DFT results

Crystal & Case & Functional & Remark & Longest O-O bond length within the adsorbate [Å] \\
\hline
O3 adsorbed on Ir(111) precovered with 1.9 (MeCp) per nm² & 1.61 nm² cell & rev-vdW-DF2 & includes a transfer of charge that depends on the cell, and is probably overstated; an adsorbed state may be short-lived; only a state on top of the layer, and a chemisorbed one may have been missed; it may split as it lands & 1.33 \\